| crystal | space group | theory | remark | result |
|---|---|---|---|---|
| BeGa2Te4 | I-4 | rSCAN | doubtful: it includes the strain energy of another functional's geometry | energy of formation -0.44 eV/atom |
| MoO2 | R3m | HSE06 | - | onset of strong absorption (10 per μm) 2.487 eV; reflectance at 589 nm 31.13 %; refractive index at 589 nm 3.524; extinction coefficient at 589 nm 0.026; refractive index at 193 nm 2.161; extinction coefficient at 193 nm 1.004 |